LDA run on monoclinic (P21/c) ZrO2 with Sr on 3.12% of the cation sites and Ta on 6.25% of the cation sites, stress-free, one quasi-random Zr29Ta2SrO64 cell (remark: not checked against measurements) finished: energy referenced to the polar Pca21 structure = -34.4 meV per formula unit
PBEsol run on thulium-doped Hf0.5Zr0.5O2, antipolar orthorhombic phase (Pbca), 18.8% of cation sites doped, 4.69% of oxygen sites vacant as compensation, no applied stress, one SQS realization with cell contents Hf13Zr13Tm6O61 (remark: not checked against measurements; the polar phase is strongly distorted; a more distorted form of the stress-free antipolar phase is lower) finished: energy referenced to the polar Pca21 structure = -0.7 meV per formula unit
HSE06 on r2SCAN+rVV10 geometries run on antipolar Pbca phase of ZrO2 with Ba and Ta substituted on 3.12% and 6.25% of the cation sites, respectively, no applied stress, one SQS realization with cell contents Zr29Ta2BaO64 (remark: not checked against measurements) finished: energy referenced to the polar Pca21 structure = -7.8 meV per formula unit
r2SCAN+rVV10 run on antipolar Pbca phase of Hf0.5Zr0.5O2 with Y and W substituted on 6.25% and 3.12% of the cation sites, respectively, no applied stress, one SQS realization with cell contents Zr15Hf14Y2WO64 (remark: not checked against measurements) finished: energy referenced to the polar Pca21 structure = -16.5 meV per formula unit
r2SCAN+rVV10 run on monoclinic (P21/c) HfO2 with Al on 3.12% of the cation sites and P on 3.12% of the cation sites, stress-free, one quasi-random Hf30AlPO64 cell (remark: not checked against measurements; a more distorted form of the stress-free polar phase is lower) finished: energy referenced to the polar Pca21 structure = -44.8 meV per formula unit
r2SCAN+rVV10 run on non-polar orthorhombic HfO2 (space group Pbcn) co-doped with 6.25 cat.% Sc and 3.12 cat.% Mo, no applied stress, one SQS realization with cell contents Hf29Sc2MoO64 (remark: not checked against measurements) finished: energy referenced to the polar Pca21 structure = 55.3 meV per formula unit
LDA run on tetragonal (P42/nmc) Hf0.5Zr0.5O2 with Ge on 3.12% of the cation sites and Ti on 3.12% of the cation sites, stress-free, one quasi-random Hf15Zr15GeTiO64 cell (remark: the same calculation in r2SCAN+rVV10 missed its lab check) finished: energy referenced to the polar Pca21 structure = 11.0 meV per formula unit
HSE06 on r2SCAN+rVV10 geometries run on cation-anion co-doped m-ZrO2 (P21/c), La on 6.25% of cation sites, H on 3.12% of anion sites, no applied stress, one SQS realization with cell contents Zr30La2O62H2 (remark: not checked against measurements) finished: energy referenced to the polar Pca21 structure = -33.5 meV per formula unit
r²SCAN run on Hf0.75Zr0.25O2 with the monoclinic P21/c structure, Ba acceptors on 6.25% of the cation sublattice, O-site vacancies (3.12%) providing charge compensation, no applied stress, one SQS realization with cell contents Hf23Zr7Ba2O62 (remark: not checked against measurements) finished: energy referenced to the polar Pca21 structure = -29.4 meV per formula unit
LDA run on HfO2 in the tetragonal P42/nmc structure with Li replacing 6.25% of the cations, charge-balanced by vacancies on 4.69% of the O sites, no applied stress, one SQS realization with cell contents Hf30Li2O61 (remark: the same calculation in r2SCAN+rVV10 missed its lab check; the tetragonal cell is distorted, and is tetragonal only on average) finished: energy referenced to the polar Pca21 structure = -38.9 meV per formula unit
HSE06 on r2SCAN+rVV10 geometries run on thulium-doped HfO2, antipolar orthorhombic phase (Pbca), 12.5% of cation sites doped, 3.12% of oxygen sites vacant as compensation, no applied stress, one SQS realization with cell contents Hf28Tm4O62 (remark: not checked against measurements) finished: energy referenced to the polar Pca21 structure = -1.8 meV per formula unit
HSE06 on r2SCAN+rVV10 geometries run on (Si, Ti)-codoped t-HfO2 (P42/nmc) with dopants on 3.12% and 3.12% of cation sites, respectively, no applied stress, one SQS realization with cell contents Hf30SiTiO64 (remark: the same calculation in r2SCAN+rVV10 missed its lab check; the tetragonal cell is distorted, and is tetragonal only on average) finished: energy referenced to the polar Pca21 structure = 10.6 meV per formula unit
r2SCAN+rVV10 run on Hf0.75Zr0.25O2 in the tetragonal P42/nmc structure with Sr replacing 6.25% of the cations, charge-balanced by vacancies on 3.12% of the O sites, no applied stress, one SQS realization with cell contents Hf23Zr7Sr2O62 (remark: this method missed its lab check; the tetragonal cell is distorted, and is tetragonal only on average) finished: energy referenced to the polar Pca21 structure = -17.1 meV per formula unit
PBEsol run on calcium-doped Hf0.25Zr0.75O2, antipolar orthorhombic phase (Pbca), 6.25% of cation sites doped, 3.12% of oxygen sites vacant as compensation, no applied stress, one SQS realization with cell contents Zr23Hf7Ca2O62 (remark: not checked against measurements) finished: energy referenced to the polar Pca21 structure = -13.7 meV per formula unit
r2SCAN+rVV10 run on tetragonal (P42/nmc) ZrO2 with Tm on 6.25% of the cation sites and compensating vacancies on 1.56% of the O sites, stress-free, one quasi-random Zr30Tm2O63 cell (remark: this method missed its lab check) finished: energy referenced to the polar Pca21 structure = -1.7 meV per formula unit
LDA run on antipolar Pbca phase of ZrO2 with Sr and Nb substituted on 3.12% and 6.25% of the cation sites, respectively, no applied stress, one SQS realization with cell contents Zr29Nb2SrO64 (remark: not checked against measurements) finished: energy referenced to the polar Pca21 structure = -14.3 meV per formula unit